formula, symmetry, case, theory, result
ordered In2.5Ga0.5AlNP3, Cm, -2% uniaxial strain along [001], r2SCAN, distance from indium to the furthest atom in its first coordination sphere 2.565 Å; average Poisson strain 0.579 %
ordered Hf2In0.5Ga0.5, Cmmm, -1.2% uniaxial strain along [010], r2SCAN, distance from indium to the furthest atom in its first coordination sphere 2.973 Å; average Poisson strain 0.484 %
Ni2CuIn5, Imm2, at 16 GPa, r2SCAN, distance from indium to the furthest atom in its first coordination sphere 3.036 Å; volume strain εV -15.54 %
ordered In0.5Al0.5P0.25As0.75, Cmmm, at 4 GPa, r2SCAN, distance from indium to the furthest atom in its first coordination sphere 2.711 Å; volume strain εV -4.221 %
Cs2InSb, P21/m, -0.5% uniaxial strain along [010], HSE06, distance from indium to the furthest atom in its first coordination sphere 2.923 Å; average Poisson strain 0.114 %
ordered In0.25Al0.75P0.25As0.75, Pmm2, -0.8% uniaxial strain along [001], HSE06, distance from indium to the furthest atom in its first coordination sphere 2.598 Å; average Poisson strain 0.266 %
In3Ga2AlP6, Pm, at 1.5 GPa, r2SCAN, distance from indium to the furthest atom in its first coordination sphere 2.555 Å; volume strain εV -1.855 %
Cu2CdIn2Se5, Cm, +1.6% biaxial strain in the (001) plane, r2SCAN, distance from indium to the furthest atom in its first coordination sphere 2.657 Å; strain along the (001) plane normal -2.042 %
InGaO3, Cmc21, -, HSE06+D3, distance from indium to the furthest atom in its first coordination sphere 2.260 Å
wolframite InNbO4, -, -0.8% uniaxial strain along [100], r2SCAN, distance from indium to the furthest atom in its first coordination sphere 2.243 Å; average Poisson strain 0.322 %
IrIn2, Fddd, +1.5% biaxial strain in the (001) plane, r2SCAN, distance from indium to the furthest atom in its first coordination sphere 3.168 Å; strain along the (001) plane normal -1.183 %
YSc3In2N6, Amm2, -3.6% biaxial strain in the (001) plane, r2SCAN, distance from indium to the furthest atom in its first coordination sphere 2.634 Å; strain along the (001) plane normal 3.808 %